Computed values

According to LAK on r2SCAN geometries, an In atom (with a share of the trapped electrons; neighbours O at 2.13, 2.15 and 2.17 Å; nearest metal Zn at 2.71 Å; 2.02 Å from the defect) at an O vacancy holding one H (charge -1; as H on metal; the missing O was bonded to 2 In, 1 Ga and 1 Zn; nearest metals Zn at 1.8 Å, Ga at 1.9 Å, In at 2.0 Å, In at 2.6 Å and In at 3.8 Å) in low-density amorphous structure of InGaZnO4 at 5.24 grams per cubic centimetre (remark: such values missed their lab check, which had only other elements; a learned potential made the glass; it may ionize in a larger cell; metals trap two of the electrons, and in HSE06 such forms are almost never as stable as charge +1) has a quadrupole coupling C_Q of ¹¹⁵In of -188 MHz and a field-gradient asymmetry η of 0.74.
According to LAK on r2SCAN geometries, an In atom (bonded to 6 O; 3.83 Å from the defect) at interstitial H (charge -1; as H on metal; nearest metals Ga at 1.8 Å, In at 1.8 Å, In at 2.9 Å, Ga at 3.0 Å and Ga at 3.3 Å) in a-InGaO (In:Ga = 2:1) (remark: such values missed their lab check, which had only other elements; a learned potential made the glass; usually not the lowest form at this charge) has a quadrupole coupling C_Q of ¹¹⁵In of 101 MHz.
According to r2SCAN, an In atom (bonded to 6 O; 3.69 Å from the defect) at interstitial H (charge -1; as H on metal; nearest metals Ga at 1.6 Å, In at 2.1 Å, Ga at 2.9 Å, Ga at 3.3 Å and Ga at 3.7 Å) in amorphous 2:1:1 indium-gallium-zinc oxide (remark: such values missed their lab check, which had only other elements; a learned potential made the glass; usually not the lowest form at this charge; includes a lasting rearrangement of the glass; the sign means little, as η is near 1) has a quadrupole coupling C_Q of ¹¹⁵In of 74 MHz and a field-gradient asymmetry η of 0.99.
At the HSE06 on r2SCAN geometries level, an In atom (bonded to 5 O; to 4 O without the defect; 1.88 Å from the defect) at an O vacancy (charge +2; the missing O was bonded to 3 In; nearest metals In at 1.9 Å, In at 2.1 Å, In at 2.6 Å, Zn at 2.9 Å and Zn at 3.3 Å) in a-InZnO (In:Zn = 1:1) (remark: such values missed their lab check, which had only other elements; a learned potential made the glass) shows a quadrupole coupling C_Q of ¹¹⁵In of 377 MHz.
At the LAK on r2SCAN geometries level, an In atom (bonded to 5 O and 1 H; to 5 O without the defect; 2.06 Å from the defect) at an O vacancy holding two H (charge 0; as two H on metals; the missing O was bonded to 3 In; nearest metals In at 2.0 Å, In at 2.1 Å, In at 2.3 Å, In at 2.8 Å and In at 3.3 Å) in a-InZnO (In:Zn = 5:1) (remark: such values missed their lab check, which had only other elements; a learned potential made the glass) shows a quadrupole coupling C_Q of ¹¹⁵In of 65 MHz.
At the r2SCAN level, an In atom (with a share of the trapped electrons; neighbours O at 2.10, 2.37 and 2.41 Å; nearest metal In at 3.01 Å; 1.69 Å from the defect) at an O vacancy (charge 0; the missing O was bonded to 3 In and 1 Zn; nearest metals In at 1.7 Å, In at 1.9 Å, Zn at 2.2 Å, In at 2.7 Å and In at 3.5 Å) in amorphous 5:1:3 indium-gallium-zinc oxide (remark: such values missed their lab check, which had only other elements; a learned potential made the glass) shows a quadrupole coupling C_Q of ¹¹⁵In of -372 MHz and a field-gradient asymmetry η of 0.42.
According to r2SCAN, an In atom (bonded to 6 O; to 5 O without the defect; 3.53 Å from the defect) at an O vacancy (charge +2; the missing O was bonded to 2 In and 2 Zn; nearest metals In at 2.2 Å, Zn at 2.3 Å, Zn at 2.4 Å, In at 2.6 Å and Zn at 3.4 Å) in a-InZnO (In:Zn = 1:2) (remark: such values missed their lab check, which had only other elements; a learned potential made the glass; includes a lasting rearrangement of the glass) has a quadrupole coupling C_Q of ¹¹⁵In of 231 MHz and a field-gradient asymmetry η of 0.37.
At the r2SCAN with semicore states level, an In atom (bonded to 6 O at 2.12 to 2.61 Å) in amorphous 4:1:1 indium-gallium-zinc oxide (defect-free, melt-quenched sample 3) (remark: such values missed their lab check, which had only other elements; a learned potential made the glass; the sign means little, as η is near 1) shows a quadrupole coupling C_Q of ¹¹⁵In of 177 MHz.
At the LAK on r2SCAN geometries level, an In atom (bonded to 6 O; 3.02 Å from the defect) at interstitial H (charge +1; as a hydroxyl; nearest metals Ga at 2.5 Å, Ga at 2.6 Å, In at 2.7 Å, In at 3.0 Å and In at 3.0 Å) in amorphous In-Ga oxide (In:Ga = 1:1) (remark: such values missed their lab check, which had only other elements; a learned potential made the glass) shows a quadrupole coupling C_Q of ¹¹⁵In of 329 MHz.
At the r2SCAN level, an In atom (bonded to 4 O and 1 H; to 5 O without the defect; 2.28 Å from the defect) at an O vacancy holding one H (charge +1; as H on metal; the missing O was bonded to 2 In and 2 Zn; nearest metals Zn at 2.0 Å, In at 2.2 Å, Zn at 2.2 Å, In at 2.3 Å and Ga at 3.7 Å) in amorphous In-Ga-Zn oxide (In:Ga:Zn = 5:1:6) (remark: such values missed their lab check, which had only other elements; a learned potential made the glass) shows a quadrupole coupling C_Q of ¹¹⁵In of 242 MHz and a field-gradient asymmetry η of 0.29.
According to r2SCAN with semicore states, an In atom (bonded to 5 O at 2.04 to 2.32 Å) in amorphous In-Ga-Zn oxide (In:Ga:Zn = 3:1:2) (defect-free, quenched sample 5) (remark: such values missed their lab check, which had only other elements; a learned potential made the glass; the sign means little, as η is near 1) has a quadrupole coupling C_Q of ¹¹⁵In of -144 MHz.
According to LAK on r2SCAN geometries, an In atom (bonded to 7 O; to 6 O without the defect; 3.66 Å from the defect) at an O vacancy (charge 0; the missing O was bonded to 4 In; nearest metals In at 1.6 Å, In at 1.8 Å, In at 2.4 Å, In at 2.5 Å and In at 3.7 Å) in amorphous In2O3 (remark: such values missed their lab check, which had only other elements; a learned potential made the glass) has a quadrupole coupling C_Q of ¹¹⁵In of -109 MHz.